Compound & Symmetry & System & Theory & Remark & Result \\
\hline
adsorbate-free Cu(111) against model SiOCH (methylated a-SiO$_2$, 2.8 Si-bound CH$_3$ and 1.4 OH per square nanometre) & - & initial uptake of tricarbonyl(1,3-cyclohexadiene)ruthenium after the inhibitor (dimethylamino)trimethylsilane (100 Pa; a layer with a one-molecule gap in each cell wherever it stays, which leaves SiOCH with none), partial pressure of the precursor: 10 Pa & transition-state theory on optB88-vdW//r²SCAN+rVV10 (no better than guessing on published processes) & r2SCAN+rVV10 missed its lab check on sticking probabilities; first steps on ideal surfaces, not a film's selectivity; one patch of a glass that a learned potential made; the limits are for a further step that takes 1 s or no time; the slab may have a lower form; this approach missed its lab check on selectivity & lower bound on the orders of magnitude by which uptake is faster on Cu(111) than on SiOCH at 150 °C 9.5; lower bound on the orders of magnitude by which uptake is faster on Cu(111) than on SiOCH at 250 °C 5.8; lower bound on the orders of magnitude by which uptake is faster on Cu(111) than on SiOCH at 350 °C 3.2; upper limit of the common logarithm of the uptake rate on Cu(111) divided by that on SiOCH, 150 °C 13.3; upper limit of the common logarithm of the uptake rate on Cu(111) divided by that on SiOCH, 250 °C 12.6; upper limit of the common logarithm of the uptake rate on Cu(111) divided by that on SiOCH, 350 °C 11.4 \\
β-silicon nitride & P6$_3$/m & point defect $\mathrm{Er_{Si}}$, -1 charge state, excluding phonon scattering by free carriers, isotropic average & r²SCAN + T-matrix and Boltzmann transport & this method missed its lab check on dopants that give free carriers; the defect's scattering is probably a little low; this method makes the pure crystal's conductivity far too high; a defect's relative effect may be much too large & n$_{defect}$ for a 10% reduction in κ$_L$ at 300 K 1.3e+18 per cm³; n$_{defect}$ for a 50% reduction in κ$_L$ at 300 K 2.1e+19 per cm³ \\
Cu(111) (clean surface) & - & (cyclopentadienyl)tris(dimethylamido)hafnium adsorbed on a full inhibitor layer of methanethiol (bound by MeSH → CH3S* + ½ H2; 6.1 per nm²), 1.48 nm² periodic slab model & transition-state theory on optB88-vdW//r²SCAN+rVV10 & not checked against measurements; with estimated vibrations & E$_a$(molecular desorption, 250 °C) in the Arrhenius rate law 0.81 eV; log10 of the rate coefficient for molecular desorption in s⁻¹ at 150 °C 9.4; log10 of the rate coefficient for molecular desorption in s⁻¹ at 250 °C 11.3; log10 of the rate coefficient for molecular desorption in s⁻¹ at 350 °C 12.5 \\
Janus WSSe (S-W-Se from bottom to top) on monolayer MoSe$_2$ with AbA CaC stacking & - & stacking listed bottom to top, anions in uppercase, layers strained to a common in-plane lattice constant & RPA@PBEsol on r²SCAN+rVV10 geometries & not checked against measurements; sensitive to the layer spacing, which this method didn't relax & ΔE relative to AbA BcB stacking 4.31 meV per unit cell \\
m-hafnium dioxide & - & point defect $\mathrm{B_{i}}$, total spin moment of 1 μB in the -2 charge state and 0 μB in the -3 charge state, with a metastable structure in the -3 charge state & HSE06 & one charge is never the lowest (negative U); such barriers missed their lab check, and real ones can be far lower & height of the crossing point above the initial-state minimum in the configuration coordinate diagram, electron capture at q = -2 0.00 eV; non-radiative electron-capture barrier by Marcus theory, starting from charge state -2 0.00 eV \\
system of two uncharged Ru atoms in free space & - & pair energy minus the sum of the isolated-atom energies, lowest state found & scalar-relativistic CCSD(T) & not checked against measurements; less sure, as one determinant describes the pair poorly & interaction potential at an internuclear distance of 0.45 Å 3812.2 eV; interaction potential at an internuclear distance of 1.3 Å 36.01 eV; interaction potential at an internuclear distance of 1.4 Å 18.98 eV \\
O vacancy defect near the interface of an amorphous SiO$_2$ film with a β-Ga$_2$O$_3$(010) substrate & - & 0.8 Å into the β-Ga2O3 from interface 1, total charge +1, reaction: H in the O vacancy → the vacancy + H on a nearby anion & r²SCAN & one path at one site in one model; an end point may not be fully relaxed; the products have a lower arrangement; only H's modes are counted; not checked against measurements & zero-point energy correction to the forward activation energy, with hydrogen -0.063 eV; zero-point energy correction to the forward activation energy, with deuterium -0.044 eV; ZPE correction to the reverse activation energy (H) -0.162 eV; zero-point energy correction to the reverse barrier for deuterium -0.115 eV; reaction ZPE change, products minus reactants, with ¹H 0.100 eV; reaction ZPE change, products minus reactants, with D 0.071 eV \\
TiN(100) (clean surface) & - & O atom (bonded to C and Al, and to Ti of the surface) of intact adsorbed AlMe2(OiPr), θ = 0.86 nm⁻² & r²SCAN ΔSCF on r²SCAN+rVV10 geometries & not checked against measurements; the hole is probably overscreened in this small cell & core-level O 1s binding-energy shift (relative to O bonded to C and Al in gaseous AlMe2(OiPr), after adding the adsorbate-free surface's work function) -1.61 eV; final-state (screening) part of the O 1s shift (relative to O bonded to C and Al in gaseous AlMe2(OiPr), after adding the adsorbate-free surface's work function) -1.96 eV \\
the gas-phase dissociative electron attachment e⁻ + ClO2F → ClOF⁻ + O & - & - & r²SCAN-D4//ωB97X-D3(BJ) & not checked against measurements & thermochemical reaction threshold ΔE(0 K) 0.30 eV \\
amorphous indium gallium zinc oxide with an atomic ratio of In:Ga:Zn = 2:3:1 & - & Zn atom (bonded to 4 O; 3.27 Å from the defect) at an O vacancy holding one H (charge +1; as H on metal; the missing O was bonded to 1 In and 2 Ga; nearest metals Ga at 2.0 Å, In at 2.0 Å, Ga at 2.4 Å, Ga at 3.5 Å and Zn at 3.5 Å) & r²SCAN & such values missed their lab check; a learned potential made the glass & ⁶⁷Zn C_Q 15.3 MHz; EFG asymmetry parameter η 0.37 \\
molybdenum & Im$\bar{3}$m & freestanding [111]-oriented nanowire, 0.94 nm in diameter,, 12 atoms per unit cell & r²SCAN & this method missed its lab check on elements' work functions; magnetic here, unlike the bulk, perhaps spuriously & work function 4.22 eV \\
one Bi atom on free-standing monolayer 1H-NbS2 with one S vacancy in the upper face & - & - & r²SCAN+rVV10 on rev-vdW-DF2 geometries & this method missed its lab check; noisy, as this method makes the sheet falsely magnetic & adsorption energy at the most stable site, relative to the isolated atom (positive = bound) 2.55 eV; saddle-point energy for passing through, measured from the free-atom limit 2.43 eV; relative energy of the deepest site (zero: adatom on pristine sheet) -0.47 eV; energy relative to an adatom on the pristine sheet at the transition state for passing through 4.52 eV \\
OH-covered a-InGaZnO$_4$ with 6.9 OH nm⁻² & - & reaction O-H* + O-SiH2(NHtBu)* → (O)2SiH2* + tBuNH2 (later ligand exchange; following O-H* + SiH2(NHtBu)2 → O-SiH2(NHtBu)* + tBuNH2; the grafted Si is bonded to one O of the surface), 1.16 nm² simulation cell & HSE06-D3(BJ)//r²SCAN+rVV10 & r2SCAN+rVV10 missed its lab check on barriers; may be largely strain; one patch of a glass that a learned potential made; other bonds change too; the saddle covers only part of the step & energetic span δE, max(E$_j$ − E$_i$) with state j after state i, desorption included 1.33 eV \\
am-SiO$_2$ with a surface OH concentration of 4.1 per nm² & - & C atom (in a molecule with no bond to the surface; bonded to 2 H and 2 C; C-C 1.48 to 1.52 Å) of intact adsorbed butanal, θ = 0.69 nm⁻² & HSE06 ΔSCF on r²SCAN+rVV10 geometries & not checked against measurements; one small patch, and a learned potential made the glass; the surface is metastable, as it has a lower form; at best metastable, as a reacted form is lower & core-level C 1s binding-energy shift (relative to C bonded to 2 H and 2 C in gaseous butanal, 1.50 and 1.52 Å from its heavy neighbours) -0.27 eV \\
an isolated pair of neutral B and Ir atoms & - & lowest electronic state found, head-on collision, by centre-of-mass energy & scalar-relativistic r²SCAN & not checked against measurements & distance of closest approach at 1000 eV 0.4206 angstrom; distance of closest approach at 3000 eV 0.2754 angstrom \\
decomposition of adsorbed IrO(acac) to adsorbed Ir(acac) and an adsorbed O atom on Ir(211) & - & acac: acetylacetonate & rev-vdW-DF2 & the barrier may be too low, as DFT didn't follow the whole path & Ir-O separation at the saddle point for the dissociating bond 3.05 angstrom; imaginary frequency of the transition state (magnitude, rigid slab) 147 cm⁻¹; q$_{Bader}$(ads) at the TS -1.09 e; ΔZPE‡ (forward) -0.02 eV \\
the gas-phase reaction CoBr2 + H2 → CoHBr + HBr & - & - & CCSD(T)//PBE0-D3(BJ) & not checked against measurements; the saddle lies below the separated products; the program warned about an electronic state; oxidative addition wasn't searched & enthalpy of activation, ΔH‡, at T = 298 K for a single step, with separated reactants as the zero of enthalpy 140.1 kJ mol⁻¹ \\
adsorbed Cu monomer on clean α-Al$_2$O$_3$(0001) & - & adsorbed without reacting with the surface & r²SCAN+rVV10 & this method missed its lab check & energy released on adsorbing a free atom from vacuum (positive if exothermic) 1.41 eV \\
rutile germanium oxide & P4$_2$/mnm & point defect $\mathrm{Br_{O}}$, Δμ$_i$ = 0 for all elements, relative to the elemental phases & rev-vdW-DF2 with HSE06 band edges & not converged with the cell's size; not checked against measurements & formation energy (E$_F$ = E$_g$/2) 6.71 eV; lowest-formation-energy charge state at midgap 1 e \\
adsorbate-free Ru(0001) surface & - & ordered monolayer of the phosphonic acid C12H11O3P (R-PO(OH)2 → RPO3H* + ½ H2, R = biphenyl-4-yl) & BEEF-vdW on rev-vdW-DF2 geometries & not checked against measurements; a small difference, which magnifies errors & reaction energy per additional molecule as coverage goes from 3.17 to 3.97 nm⁻² (negative if favourable) -1.9 eV; reaction energy per additional molecule as coverage goes from 3.97 to 4.54 nm⁻² (negative if favourable) 0.0 eV \\
the gas-phase reaction AlMe(OH)2 → Al(OH)2 + Me & - & - & a collision-limit estimate on ωB97M(2)//PBE0-D3(BJ) & not checked against measurements & log10 k$_∞$ (s⁻¹), upper bound, 200 °C -21.5; log10 k$_∞$ (s⁻¹), upper bound, 300 °C -14.7; log10 k$_∞$ (s⁻¹), upper bound, 400 °C -9.9 \\
the reaction cyclo[CH2CH2CH2CHCH2CH2CHCH]* → cod* + H* on Rh(211) & - & cod: 1,5-cyclooctadiene & rev-vdW-DF2 & this method missed its lab check & activation energy from the adsorbed reactant 0.27 eV \\
platinum & Fm$\bar{3}$m & atomic H_ads on the (111) face, unreconstructed vicinal (332), close-packed B-type steps (triangular microfacet), terrace width 12.8 Å, one H per 8.3 Å of step length, H in an fcc site at the step, bound to 2 step-edge and 1 terrace Pt & PBEsol & - & height relative to the unrelaxed step edge 0.85 angstrom; in-plane offset Δx from the unrelaxed step edge in the step-down direction -0.84 angstrom; minimum H-Pt distance 1.84 angstrom \\
AlN (0001) face bearing NH$_3$ on one in four first-layer Al atoms and NH$_2$ on all the others, once Br has displaced 3.0 NH$_2$/nm² & - & in-plane supercell area: 1.00 nm2 & r²SCAN+rVV10 & a rebuilt layer, which a real surface needn't reach; the polar slab has an unscreened field & valence band maximum of the slab's upper half relative to vacuum -6.43 eV; CBM of the slab's upper half vs. vacuum -2.15 eV \\